Computed values

crystal	system	functional	remark	result
the aqueous oxidation of the Si-Si bond of Si(SiH3)2(OH)-SiH3 (a cluster model of silicon) by H2O2	3 further explicit waters, etchant at 1 mol/L, multistep oxidation	DLPNO-CCSD(T)/CBS//B3LYP-D4 plus ωB97M-V/SMD solvation	this method missed its lab check	G(reactant complex) − G(separated reactants) at 25 °C 27.3 kJ mol⁻¹; ΔG of the adduct intermediate with respect to the separate reactants at 25 °C 93.9 kJ mol⁻¹; ΔG‡ of TS2 measured from the separated reactants at 25 °C (Si–O formation with Si–Si and O–O scission and 3 H transfers) 109.2 kJ mol⁻¹; Gibbs free energy of the product complex relative to the separated reactants at 25 °C -500.9 kJ mol⁻¹
splitting of the silicon model compound Si(OH)3-SiH3 at the Si-Si bond by the NH2O⁻ anion in water	associative pathway, 3 additional explicit waters, etchant concentration 1 mol/L	ωB97M-V/C-PCM//B3LYP-D4	this method missed its lab check	G(reactant complex) − G(separated reactants) at 25 °C -40.9 kJ mol⁻¹; Gibbs free energy change at 25 °C from the separated reactants to transition state 1 (Si-O bond-forming step) 1.6 kJ mol⁻¹; ΔG of the first intermediate (adduct) vs. separated reactants at 25 °C -8.3 kJ mol⁻¹; ΔG(separated reactants → TS2) for Si–Si bond cleavage at 25 °C 1.3 kJ mol⁻¹; G_rel of intermediate 2 after bond scission and attachment of a new group to the center (25 °C, reference: separated reactants) -35.6 kJ mol⁻¹; Gibbs free energy of TS3 (H transfer) relative to the separated reactants at 25 °C -31.1 kJ mol⁻¹
aqueous oxidation of the Si-C bond of SiF3-CH3 (a cluster model of a low-k organosilicate) by peracetic acid	explicit solvation by 3 extra waters, 1 molar etchant, oxidation in more than one elementary step	ωB97M-V/C-PCM//B3LYP-D4	this method missed its lab check	G(reactant complex) − G(separated reactants) at 25 °C 31.1 kJ mol⁻¹; Gibbs energy of the first transition state relative to the separated reactants (2 Si-O bonds form and H transfer, 25 °C) 81.0 kJ/mol; ΔG of the adduct intermediate with respect to the separate reactants at 25 °C 67.1 kJ mol⁻¹; Gibbs free energy of the product complex relative to the separated reactants at 25 °C -300.0 kJ mol⁻¹
the aqueous cleavage of the Ti-N bond of Ti(OH)3-NHTi(OH)3 (a cluster model of the oxidised surface of a nitride of Ti) by NH3	3 further explicit waters, etchant at 1 mol/L, a path on which the metal first binds the new group	PBE0-D3(BJ)/SMD//B3LYP-D4	this method missed its lab check; includes the metal's uptake of water; the metal may hold too few waters; forms with a further bridge, which can be much lower, were left out	G(reactant complex) − G(separated reactants) at 25 °C -29.1 kJ mol⁻¹; Gibbs free energy change at 25 °C from the separated reactants to transition state 1 (Ti-N bond-forming step) 13.7 kJ mol⁻¹; Gibbs free energy of the intermediate (bond intact, new non-water ligand on the metal) relative to the separated reactants at 25 °C -18.8 kJ mol⁻¹; Gibbs energy at 25 °C of the second transition state, where the titanium–nitrogen bond breaks, referenced to infinitely separated reactants 1.5 kJ mol⁻¹; Gibbs free energy of the product complex relative to the separated reactants at 25 °C -62.2 kJ mol⁻¹
splitting of the SiHF-Si bond by HF2⁻ at a (100)-type edge atom of a water-solvated ten-atom silicon cage with dangling bonds saturated by hydrogen	associative pathway, 3 additional explicit waters, etchant concentration 1 mol/L	r2SCAN-D4/SMD//B3LYP-D4	this method missed its lab check	G(reactant complex) − G(separated reactants) at 25 °C 20.7 kJ mol⁻¹; ΔG of the adduct intermediate with respect to the separate reactants at 25 °C 14.8 kJ mol⁻¹; Gibbs energy of the second transition state relative to the separated reactants (Si-F forms, Si-Si breaks and 2 H transfers, 25 °C) 60.3 kJ/mol; Gibbs free energy of the product complex relative to the separated reactants at 25 °C -81.2 kJ mol⁻¹
the aqueous cleavage of the Si-N bond of Si(NH2)2(OH)-NHSiH3 (a cluster model of silicon nitride) by OH⁻	3 further explicit waters, etchant at 1 mol/L, associative path	ωB97M-V/SMD//B3LYP-D4	this method missed its lab check	G(reactant complex) − G(separated reactants) at 25 °C -3.2 kJ mol⁻¹; Gibbs free energy change at 25 °C from the separated reactants to transition state 1 (Si-O bond-forming step) 52.5 kJ mol⁻¹; ΔG of the first intermediate (adduct) vs. separated reactants at 25 °C 21.7 kJ mol⁻¹; ΔG of TS2 vs. separated reactants (H transfer, 25 °C) 55.9 kJ mol⁻¹; free energy of intermediate 2 (an adduct) with respect to the isolated reactants at 25 °C 53.7 kJ mol⁻¹; Gibbs free energy of the product complex relative to the separated reactants at 25 °C -21.6 kJ mol⁻¹
the aqueous cleavage of the Si-O bond of SiF2-O in the ring SiF2O(SiH2O)3 (a cluster model of SiO2) by HF with H3O⁺	3 further explicit waters, etchant at 1 mol/L, its parts already together, associative path	LC-ωPBE-D3(BJ)/SMD//B3LYP-D4	this method missed its lab check	G(reactant complex) − G(separated reactants) at 25 °C 34.8 kJ mol⁻¹; relative Gibbs energy of TS1 (Si-F bond forming and H transfer, 25 °C, separated reactants taken as zero) 57.9 kJ mol⁻¹; ΔG of the first intermediate (adduct) vs. separated reactants at 25 °C 43.6 kJ mol⁻¹; free energy of intermediate 2 (an adduct) with respect to the isolated reactants at 25 °C 50.2 kJ mol⁻¹; ΔG(INT3, adduct) vs. separated reactants at 25 °C 54.7 kJ mol⁻¹; Gibbs free energy of the product complex relative to the separated reactants at 25 °C 46.0 kJ mol⁻¹
Si–N bond-breaking reaction of Si(NH2)3-N(SiH3)2 (a cluster representing silicon nitride) with HF and HCl in water	3 extra explicit H2O, [preassociated etchant] = 1 M, associative mechanism	r2SCAN-D4/SMD//B3LYP-D4	this method missed its lab check	G(reactant complex) − G(separated reactants) at 25 °C -33.3 kJ mol⁻¹; Gibbs free energy change at 25 °C from the separated reactants to transition state 1 (Si-O bond-forming step) -12.2 kJ mol⁻¹; ΔG of the first intermediate (adduct) vs. separated reactants at 25 °C -33.5 kJ mol⁻¹; TS2 free energy vs. free reactants (2 H transfers, 25 °C) -38.3 kJ mol⁻¹; free energy of intermediate 2 (an adduct) with respect to the isolated reactants at 25 °C -90.5 kJ mol⁻¹; ΔG(INT3, adduct) vs. separated reactants at 25 °C -75.1 kJ mol⁻¹
the aqueous cleavage of the B-O bond of B(OH)2-OSi(OH)3 (a cluster model of borosilicate glass) by water (helped by H2PO4⁻)	3 further explicit waters, etchant at 1 mol/L, associative path	ωB97M-V/C-PCM//B3LYP-D4	this method missed its lab check	G(reactant complex) − G(separated reactants) at 25 °C 3.0 kJ mol⁻¹; Gibbs free energy change at 25 °C from the separated reactants to transition state 1 (B-O bond-forming step) 21.4 kJ mol⁻¹; ΔG of the first intermediate (adduct) vs. separated reactants at 25 °C 13.3 kJ mol⁻¹; ΔG of TS2 vs. separated reactants (H transfer, 25 °C) 12.1 kJ mol⁻¹; free energy of intermediate 2 (an adduct) with respect to the isolated reactants at 25 °C 10.9 kJ mol⁻¹; G_rel of the 3rd TS (B–O bond scission with H transfer, T = 25 °C, zero at isolated reactants) 26.2 kJ mol⁻¹
the aqueous cleavage of the Si-Si bond of SiH3-SiH3 (a cluster model of silicon) by HO2⁻ (keeping its O-O bond)	3 further explicit waters, etchant at 1 mol/L, associative path	ωB97M-V/SMD//B3LYP-D4	this method missed its lab check	G(reactant complex) − G(separated reactants) at 25 °C 26.0 kJ mol⁻¹; Gibbs free energy change at 25 °C from the separated reactants to transition state 1 (Si-O bond-forming step) 28.3 kJ mol⁻¹; ΔG of the first intermediate (adduct) vs. separated reactants at 25 °C 19.7 kJ mol⁻¹; G_rel of intermediate 2 after bond scission and attachment of a new group to the center (25 °C, reference: separated reactants) 43.0 kJ mol⁻¹; TS3 Gibbs energy vs. free reactants (2 H transfers, 25 °C) 59.1 kJ mol⁻¹; Gibbs free energy of the product complex relative to the separated reactants at 25 °C -70.5 kJ mol⁻¹
cleavage of the Hf–O bond by aqueous OH⁻ in the Hf(OH)3-OHf(OH)3 cluster model of HfO2	1 further explicit water, etchant at 1 mol/L, hydrolysis	ωB97M-V/SMD//B3LYP-D4	this method missed its lab check; includes the metal's uptake of water; the metal may hold too few waters; with so few waters the separated reactants lie too high, so the etchant seems too reactive; forms with a further bridge, which can be much lower, were left out	G(reactant complex) − G(separated reactants) at 25 °C -108.1 kJ mol⁻¹; Gibbs free energy of activation for Hf–O bond cleavage at 25 °C relative to the separated reactants -48.8 kJ mol⁻¹; Gibbs free energy of the product complex relative to the separated reactants at 25 °C -50.3 kJ mol⁻¹
aqueous cleavage of the Si-C bond of Si(OH)3-C≡CH (a cluster model of a low-k film, as made or after a plasma) by HF	associative pathway, 3 additional explicit waters, etchant concentration 1 mol/L	r2SCAN-D4/SMD//B3LYP-D4	this method missed its lab check	G(reactant complex) − G(separated reactants) at 25 °C 11.0 kJ mol⁻¹; ΔG(separated reactants → TS1) for Si-F formation with 2 H transfers at 25 °C 48.2 kJ mol⁻¹; ΔG of the adduct intermediate with respect to the separate reactants at 25 °C 26.4 kJ mol⁻¹; Gibbs free energy of TS2 (Si–C bond cleavage with 2 H transfers) relative to the separated reactants at 25 °C 75.2 kJ mol⁻¹; Gibbs free energy of the product complex relative to the separated reactants at 25 °C -66.2 kJ mol⁻¹
Ga-Sb bond breaking by HF(aq) in GaSb modeled as a Ga(OH)2(H2O)-SbH2 cluster	3 additional explicit water molecules, 1 M etchant, pathway in which the metal first binds the incoming group	ωB97M-V/C-PCM//B3LYP-D4	this method missed its lab check; includes the metal's uptake of water; the metal may hold too few waters	G(reactant complex) − G(separated reactants) at 25 °C -4.6 kJ mol⁻¹; Gibbs energy of the first transition state relative to the separated reactants (Ga-F forms, Ga-O breaks and 3 H transfers, 25 °C) 17.8 kJ/mol; Gibbs free energy of the first intermediate (bond intact, new non-water ligand on the metal) relative to the separated reactants at 25 °C -40.6 kJ mol⁻¹; Gibbs energy at 25 °C of the second transition state, where the gallium–antimony bond breaks, referenced to infinitely separated reactants 73.5 kJ mol⁻¹; Gibbs energy of the second intermediate relative to the separated reactants (with the bond broken and a new group other than water on the metal, 25 °C) 69.7 kJ/mol; Gibbs free energy of TS3 (H transfer) relative to the separated reactants at 25 °C 72.6 kJ mol⁻¹
the aqueous cleavage of the Si-O bond of Si(OSiH3)2(CH3)-OSiH3 (a cluster model of a low-k organosilicate) by H2F3⁻	3 further explicit waters, etchant at 1 mol/L, associative path	ωB97M-V/C-PCM//B3LYP-D4	this method missed its lab check	G(reactant complex) − G(separated reactants) at 25 °C 43.8 kJ mol⁻¹; Gibbs free energy change at 25 °C from the separated reactants to transition state 1 (Si-F bond-forming step) 74.9 kJ mol⁻¹; ΔG of the adduct intermediate with respect to the separate reactants at 25 °C 73.8 kJ mol⁻¹; Gibbs free energy of the product complex relative to the separated reactants at 25 °C 38.1 kJ mol⁻¹
aqueous cleavage of the P-O bond of PO(OH)2-OPO(OH)2 (a cluster model of phosphosilicate glass) by HF with H3O⁺	3 extra explicit H2O, [preassociated etchant] = 1 M, associative mechanism	r2SCAN-D4/SMD//B3LYP-D4	this method missed its lab check	G(reactant complex) − G(separated reactants) at 25 °C -19.0 kJ mol⁻¹; ΔG(separated reactants → TS1) for P-F formation with 3 H transfers at 25 °C 52.4 kJ mol⁻¹; ΔG of the first intermediate (adduct) vs. separated reactants at 25 °C 47.0 kJ mol⁻¹; free energy of intermediate 2 (an adduct) with respect to the isolated reactants at 25 °C 20.6 kJ mol⁻¹; G_rel of the 3rd TS (P–O bond scission with H transfer, T = 25 °C, zero at isolated reactants) 24.4 kJ mol⁻¹; Gibbs free energy of the product complex relative to the separated reactants at 25 °C -44.0 kJ mol⁻¹
cleavage of the Si–O bond by aqueous OH⁻ in the Si(OSiH3)2(OCH3)-OSiH3 cluster model of SiO2	associative pathway, 3 additional explicit waters, etchant concentration 1 mol/L	PBE0-D3(BJ)/SMD//B3LYP-D4	this method missed its lab check	G(reactant complex) − G(separated reactants) at 25 °C 38.5 kJ mol⁻¹; Gibbs free energy change at 25 °C from the separated reactants to transition state 1 (Si-O bond-forming step) 61.8 kJ mol⁻¹; ΔG of the adduct intermediate with respect to the separate reactants at 25 °C 10.4 kJ mol⁻¹; Gibbs energy at 25 °C of the second transition state, where the silicon–oxygen bond breaks, referenced to infinitely separated reactants 36.8 kJ mol⁻¹; Gibbs free energy of the product complex relative to the separated reactants at 25 °C -10.6 kJ mol⁻¹
reaction of Ge(OH)2F–OGe(OH)3 (model compound for GeO2) with HF and the H3O⁺ ion that cleaves the Ge–O linkage in water	3 extra explicit H2O, [preassociated etchant] = 1 M, associative mechanism	ωB97M-V/C-PCM//B3LYP-D4	this method missed its lab check	G(reactant complex) − G(separated reactants) at 25 °C 32.9 kJ mol⁻¹; Gibbs free energy change at 25 °C from the separated reactants to transition state 1 (Ge-F bond-forming step) 31.6 kJ mol⁻¹; ΔG of the first intermediate (adduct) vs. separated reactants at 25 °C 20.1 kJ mol⁻¹; ΔG of TS2 vs. separated reactants (H transfer, 25 °C) 7.7 kJ mol⁻¹; free energy of intermediate 2 (an adduct) with respect to the isolated reactants at 25 °C 3.4 kJ mol⁻¹; Gibbs free energy of the product complex relative to the separated reactants at 25 °C 4.1 kJ mol⁻¹
Si(OH)-Si + HF2⁻ reaction in water (Si–Si cleavage below the dimer, H-capped Si9 cluster of Si(100))	associative pathway, 3 additional explicit waters, etchant concentration 1 mol/L	ωB97M-V/SMD//B3LYP-D4	this method missed its lab check	G(reactant complex) − G(separated reactants) at 25 °C 23.0 kJ mol⁻¹; ΔG(separated reactants → TS1) for Si-F formation with 2 H transfers at 25 °C 48.0 kJ mol⁻¹; ΔG of the first intermediate (adduct) vs. separated reactants at 25 °C 32.2 kJ mol⁻¹; ΔG(separated reactants → TS2) for Si–Si bond cleavage at 25 °C 55.6 kJ mol⁻¹; G_rel of intermediate 2 after bond scission and attachment of a new group to the center (25 °C, reference: separated reactants) 48.7 kJ mol⁻¹; TS3 Gibbs energy vs. free reactants (3 H transfers, 25 °C) 56.8 kJ mol⁻¹
cleavage of the Si–O bond by aqueous HF2⁻ in the Si(OH)3-OSiH3 cluster model of SiO2	associative pathway, 2 additional explicit waters, etchant concentration 1 mol/L	r2SCAN-D4/SMD//B3LYP-D4	this method missed its lab check	G(reactant complex) − G(separated reactants) at 25 °C -6.3 kJ mol⁻¹; Gibbs free energy change at 25 °C from the separated reactants to transition state 1 (Si-F bond-forming step) 40.4 kJ mol⁻¹; ΔG of the first intermediate (adduct) vs. separated reactants at 25 °C 22.8 kJ mol⁻¹; ΔG of TS2 vs. separated reactants (H transfer, 25 °C) 29.4 kJ mol⁻¹; free energy of intermediate 2 (an adduct) with respect to the isolated reactants at 25 °C 29.2 kJ mol⁻¹; ΔG(TS3, Si–O cleavage) vs. separated reactants at 25 °C 36.8 kJ mol⁻¹
Si-H bond cleavage in Si(SiH3)F2-H (Si cluster model) by aqueous F⁻	associative pathway, 3 additional explicit waters, etchant concentration 1 mol/L	PBE0-D3(BJ)/SMD//B3LYP-D4	this method missed its lab check	G(reactant complex) − G(separated reactants) at 25 °C 41.2 kJ mol⁻¹; Gibbs energy of the first transition state relative to the separated reactants (Si-F forms and Si-O forms, 25 °C) 82.0 kJ/mol; ΔG of the adduct intermediate with respect to the separate reactants at 25 °C 23.1 kJ mol⁻¹; Gibbs free energy of TS2 (Si–H cleavage and 3 H transfers) relative to the separated reactants at 25 °C 68.5 kJ mol⁻¹; Gibbs free energy of the product complex relative to the separated reactants at 25 °C -92.3 kJ mol⁻¹
the aqueous cleavage of the Si-C bond of SiF3-CH3 (a cluster model of a low-k organosilicate) by acid hydrolysis with H3O⁺	3 further explicit waters, etchant at 1 mol/L, associative path	ωB97M-V/SMD//B3LYP-D4	this method missed its lab check; probably too high, as the hydronium must stay beside the bond	G(reactant complex) − G(separated reactants) at 25 °C 38.6 kJ mol⁻¹; relative Gibbs energy of TS1 (Si-O bond forming and H transfer, 25 °C, separated reactants taken as zero) 104.0 kJ mol⁻¹; ΔG of the first intermediate (adduct) vs. separated reactants at 25 °C 81.7 kJ mol⁻¹; Gibbs free energy of TS2 (Si–O bond formation with H transfer) relative to the separated reactants at 25 °C 123.4 kJ mol⁻¹; free energy of intermediate 2 (an adduct) with respect to the isolated reactants at 25 °C 97.1 kJ mol⁻¹; ΔG(INT3, adduct) vs. separated reactants at 25 °C 62.9 kJ mol⁻¹
aqueous cleavage of the Si-O bond of Si(OH)3-OAl(OH)3⁻ (a cluster model of a silicate of Al) by acid hydrolysis with H3O⁺	associative pathway, 3 additional explicit waters, etchant concentration 1 mol/L	ωB97M-V/SMD//B3LYP-D4	this method missed its lab check; includes the metal's uptake of water; the metal may hold too few waters; forms with a further bridge, which can be much lower, were left out	G(reactant complex) − G(separated reactants) at 25 °C -22.1 kJ mol⁻¹; ΔG of the first intermediate (adduct) vs. separated reactants at 25 °C 45.7 kJ mol⁻¹; TS2 free energy vs. free reactants (2 H transfers, 25 °C) 63.6 kJ mol⁻¹; free energy of intermediate 2 (an adduct) with respect to the isolated reactants at 25 °C 50.5 kJ mol⁻¹; Gibbs free energy of the product complex relative to the separated reactants at 25 °C 5.9 kJ mol⁻¹
aqueous Si–Si bond cleavage in Si(SiH3)(OH)2-SiH3 (a cluster model of silicon) by H2O with the assistance of H3PO4	3 extra explicit H2O, [etchant] = 1 M, direct route, no adduct	r2SCAN-D4/SMD//B3LYP-D4	this method missed its lab check	G(reactant complex) − G(separated reactants) at 25 °C 8.4 kJ mol⁻¹; Gibbs free energy of TS1 (Si–O formation, Si–Si cleavage and H transfer) relative to the separated reactants at 25 °C 87.4 kJ mol⁻¹; Gibbs free energy change from the separated reactants to the bond-cleaved intermediate bearing a new group on the central atom at 25 °C 73.3 kJ mol⁻¹; TS2 free energy vs. free reactants (3 H transfers, 25 °C) 69.8 kJ mol⁻¹; Gibbs free energy of the product complex relative to the separated reactants at 25 °C -96.4 kJ mol⁻¹
the aqueous cleavage of the In-O bond of [In(OH)3-OSi(OH)3]⁻ (a cluster model of a silicate of In) by H3PO4	3 further explicit waters, etchant at 1 mol/L, a path on which the metal first binds the new group	r2SCAN-D4/SMD//B3LYP-D4	this method missed its lab check; includes the metal's uptake of water; the metal may hold too few waters; forms with a further bridge, which can be much lower, were left out	G(reactant complex) − G(separated reactants) at 25 °C -64.8 kJ mol⁻¹; Gibbs free energy of the first intermediate (bond intact, new non-water ligand on the metal) relative to the separated reactants at 25 °C -80.9 kJ mol⁻¹; ΔG of TS2 vs. separated reactants (H transfer, 25 °C) -67.3 kJ mol⁻¹; free energy of intermediate 2, with the bond unbroken and a new non-aqua ligand on the metal centre, relative to the isolated reactants at 25 °C -69.5 kJ mol⁻¹; ΔG(TS3, In–O cleavage) vs. separated reactants at 25 °C -45.5 kJ mol⁻¹; Gibbs free energy of the product complex relative to the separated reactants at 25 °C -57.1 kJ mol⁻¹